Computed values

Calculations on a vacant scandium site paired with a nitrogen-on-oxygen substitution in cubic scandium oxide [Ia-3, #206] with PBE0 yield a transition level above valence band (+4/+2) of 1.48 eV, a transition level above valence band (+2/+1) of 2.68 eV, a transition level above valence band (+1/0) of 2.84 eV, a transition level above valence band (0/-3) of 3.56 eV and a transition level above valence band (-3/-4) of 4.19 eV.